crystal & space group & system & functional & remark & result & measured \\
\hline
B2 nickel monoaluminide & Pm$\bar{3}$m & +2.25% shear strain between [001] and [110] & HSEsol & - & theoretical band gap 0.00 eV & unstrained NiAl (CsCl structure, Pm-3m): band gap = 0 eV (metallic, no gap) \\
Sc$_3$Bi$_2$ & R$\bar{3}$m & - & DFT-r2SCAN & - & lowest optical phonon at the zone centre (negative if imaginary) 39.01 cm⁻¹ & - \\
MoPt2-type VNi$_2$ & - & - & DFT-HSE06 & - & formation energy -0.14 eV per atom & - \\
Sc2GaAl2N5 & R-3m & - & DFT-r2SCAN & - & electron effective mass 0.43 electron masses & - \\
Mn$_4$Fe$_2$Si$_3$Ge$_3$ & Imm2 & - & DFT-r2SCAN & - & density of states within about 0.4 eV of the Fermi level 0.360 states/eV per atom; spin polarisation near the Fermi level -25.44 %; highest zone-centre vibration of the computed cell 392.0 cm⁻¹; largest spin moment on one atom 2.363 μB; energy of mixing from Mn2FeGe3 and Mn2FeSi3 in the Cmmm structure 27.73 meV/atom & - \\
Sc$_2$Si$_2$Se$_7$ & C2/m & - & DFT-PBEsol & doubtful: the gap is so narrow that the bands may be inverted & electron effective mass 0.27 electron masses & - \\
TiPtPd2 & P4/mmm & - & mBEEF & - & volume 14.5 Å³ per atom & - \\
SrIn5 & P6/mmm & - & DFT (LDA) & - & volume 25.9 Å³ per atom & - \\
chalcopyrite AgInS2 & I-42d & - & DFT (LDA) & - & theoretical smallest direct gap 0.220 eV & band gap = 1.87 eV (chalcopyrite, 300 K) \\
ScNbO4 & P21/c & - & SevenNet-0 (machine-learned potential) & - & formation energy -3.02 eV per atom & - \\
Sr$_3$Ca$_3$SiS$_8$ & R$\bar{3}$m & - & SevenNet-0 (machine-learned potential) & - & volume 25.6 Å³ per atom & - \\
Nb$_2$Rh$_4$ZnHg & Cmmm & - & PET-MAD-S 1.6 (machine-learned potential) & doubtful: it relaxed to a cell whose proportions differ from the given one's by over 8% & formation energy -0.43 eV per atom & - \\
NaAuPbSe2 & P2/c & - & OFR2 & - & volume 26.5 Å³ per atom & - \\
La$_3$AuS$_6$ & P$\bar{1}$ & - & r²SCAN+SOC & - & theoretical smallest direct gap 1.272 eV & - \\
Hf$_4$Pd & I4/mmm & - & DFT-r2SCAN & - & lowest optical phonon at the zone centre (negative if imaginary) 60.27 cm⁻¹ & - \\
Ca2SF2 & P-3m1 & +4.5% shear strain between [0001] and [1-100] & HSEsol & - & theoretical band gap 4.62 eV & - \\